Simulation summary

[r²SCAN+rVV10] Sr2YGaTe5 in Cmc21, (010) surface, ending in half a plane of Te over Te: change in distance of the outermost Te atoms from the slab midplane on relaxation = -0.05 angstrom